PBEsol on rescaled r2SCAN geometries gives S bound to the N vacancy in TaN [P-62m, no. 189] (S with 5 Ta and 2 N neighbors, incl. vacancy formation, μ_S from H2S with H2 released, μ_N from pure N) (remark: not checked against measurements) an E_sol (no ZPE) of 4.30 eV and a solution energy E_sol with r²SCAN ZPE of 4.25 eV.
PBEsol on HSE06 geometries predicts that Lu at the Hf position paired with Lu at the Hf position in baddeleyite-type HfO2 (-1 charge state, S = 1/2, symmetry close to C1) (remark: this charge is never the stable one) has a net spin magnetization summed over all Hf sites of -0.03 electrons, a net spin magnetization summed over all Lu sites of 0.02 electrons and a net spin magnetization summed over all O sites of 1.01 electrons.
r2SCAN molecular dynamics predicts that the recoil ejection of H from the surface of Ge(100)-(2×1) with H-saturated dimers (1 H on each dimer Ge) (single trajectory, topmost H bonded to 1 surface Ge atom and given 3.311 eV of kinetic energy along the outward normal, 1.28 nm² supercell, T = 0 K) has a potential energy change at 2.26 fs of 1.00 eV, a potential energy change at 5.24 fs of 2.24 eV, a potential energy change at 9.65 fs of 2.78 eV and a potential energy change at 15.81 fs of 3.01 eV.
LAK on r2SCAN geometries predicts that InP (F-43m) with Pb on 1.56% of the In sites (3.1×10²⁰ cm⁻³) (periodic array of neutral dopants, at the undoped r2SCAN+rVV10 lattice, no spin-orbit coupling) (remark: not checked against measurements) has a mean energy of the minority-spin Pb s level in the conduction band (above the valence band edge) of 1.67 eV, a bottom of the minority-spin Pb s level in the conduction band (above the valence band edge) of 1.58 eV, a top of the minority-spin Pb s level in the conduction band (above the valence band edge) of 1.72 eV, a filling of the minority-spin Pb s level in the conduction band of 0.0 % and a share on Pb of the minority-spin Pb s level in the conduction band of 27 %.